{"compound": "bare Cu(111) surface", "system": "ordered monolayer of the carboxylic acid C13H10O2 (R-COOH → RCOO* + ½ H2, R = biphenyl-4-yl), 4.55 molecules per nm², 2 per cell", "method": "rev-vdW-DF2", "mean number of surface anchoring bonds [per molecule]": 2, "avg. bond length, adsorbate O to substrate Cu [Å]": 1.99}